First-principles data

G0W0@r2SCAN run on beta-ZnB₄O₇, gap: G0W0, wavelength: 193, thickness: 500 finished: theoretical band gap by G0W0 to which the spectrum is moved = 8.90 eV